{"compound": "dirubidium manganese tetrachloride (Rb2MnCl4)", "space_group": "I4/mmm, #139", "system": "(001)-oriented surface, terminated by Cl over Rb", "method": "r2SCAN+U+rVV10", "mean tensile surface stress (τ_11 + τ_22)/2 [N/m]": 0.1}
{"compound": "LuCoC(100) surface", "space_group": "P4_2/mmc, #131", "system": "terminated by Lu2C over Co2C", "method": "r2SCAN", "vacuum work function [eV]": 3.54}
{"compound": "Y2RhSi2", "space_group": "C2/m, #12", "system": "dilute Zn dopant", "method": "r2SCAN", "remark": "it replaces Si", "ΔH_sol at saturation [eV]": 0.22, "misfit volume ΔV [Å³ per solute atom]": 3.3}
{"compound": "WSe2", "space_group": "P63/mmc", "system": "Sb migration by the interstitial mechanism, bulk 2H, charge 0, unpaired electrons: 1", "method": "r2SCAN", "remark": "r2SCAN's barrier changed by -0.13 eV from the smaller supercell to the larger, so it may not be converged in the cell's size", "(0 0 1) in-plane migration barrier [eV]": 0.42, "3D migration energy E_m (upper bound) [eV]": 2.82}
{"compound": "SrBiO2Br(130) surface", "space_group": "Cmcm, #63", "system": "terminated by BiO2Br over Sr, from the bulk band edges", "method": "HSE06", "E_vac − E_CBM [eV]": 1.56}
{"compound": "Ta3Te2", "space_group": "I4/mmm, #139", "method": "r2SCAN+rVV10", "distance between nearest tantalum atoms [Å]": 2.87, "shortest Ta–Te distance [Å]": 2.89}
{"compound": "tellurium(IV) oxide (TeO2)", "space_group": "C2, #5", "system": "(001)-oriented surface, terminated by half a plane of O over O and Te, from the bulk band edges", "method": "HSE06", "E_vac − E_CBM [eV]": 1.97}
{"compound": "Sm3MnAlS7(10-10) surface", "space_group": "P6_3, #173", "system": "terminated by half a plane of Mn over 2 S", "method": "r2SCAN", "specific surface energy [J m-2]": 0.73}